Simulation summary

crystal; symmetry; system; functional; remark; result
WMoS3Te; P3m1, trigonal; -; DFT (PBEsol); -; "computed widest band gap in the vicinity of the Fermi level 0.473 eV; computed energy gap between occupied and unoccupied states 0.473 eV"
CSi2; Imma, orthorhombic; (110) slab, 11.3 Å film; DFT (PBEsol); -; "mean nearest-neighbour (NN) spacing 1.798 Å; vertical distance between the film's topmost and bottommost nuclei 10.98 Å; shortest interatomic distance d_min 1.503 Å"
ScAgGe; P-62m, hexagonal; -; DFT (PBE); doubtful: it includes the strain energy of another functional's geometry; formation energy from the elements -0.55 eV/atom
RuTi; -; slab cut parallel to the (110) plane, about 9 Å thick; DFT (PBEsol); -; near-Fermi-level density of states (DOS, window half-width ≈ 0.2 eV) 0.693 states/eV per atom
YAgTe2; P-421m, tetragonal; (100) slab, 10.4 Å film; DFT (LDA); -; ionisation energy 5.26 eV
W2MoS8O; Cmmm; -; DFT (PBEsol); -; average bond length from S to its 2 closest atoms 2.300 Å
IrGe; Pnma, orthorhombic; (001) slab, 12.5 Å film; DFT (PBEsol); -; work function Φ 4.68 eV
GeSb2Se2Te2; R3m, rhombohedral; nanosheet, 1 layer; r2SCAN+rVV10; doubtful: it includes the strain energy of another functional's geometry; formation energy from the elements -0.11 eV/atom
ThS3; P21/m, monoclinic; -; DFT (LDA); -; atomic volume 24.2 Å³ per atom
Sr2CrO4Cl; Pbcm, orthorhombic; Br-on-Cl substitution (Br_Cl), 1 in 4; DFT (PBEsol); -; substitutional energy 0.40 eV
rock-salt yttrium nitride; Fm-3m, cubic; (110) slab, 6.9 Å film; TPSS; -; ionisation energy 2.70 eV
InCu3O2; R-3m, rhombohedral; (0001) slab, 13.0 Å film; DFT (LDA); doubtful: it includes the strain energy of another functional's geometry; surface formation energy 0.18 J/m^2